First-principles data

Crystal & System & Theory & Remark & E − E(bulk P42/mnm rutile + free NH$_{3}$) at 0 K [meV per cation] & Energy of the parent bulk crystal relative to bulk rutile (P42/mnm) [meV per cation] \\
\hline
unsupported 6-cation-layer slab model of the brookite TiO$_{2}$ (001) surface & indexed on a 9.2 × 5.4 × 5.1 Å cell, with 2 NH3 taken up on each face per 50 Å² cell & PBEsol on r2SCAN+rVV10 geometries & not checked against measurements; these methods wrongly put other TiO2 phases below rutile & 58.1 & -41.9 \\